DFT results

Calculations on ZrS2 in R-3m (+0.5% equibiaxial strain in (0001)) with HSE06+D3(BJ) yield a volume of 21.7 Å³ per atom.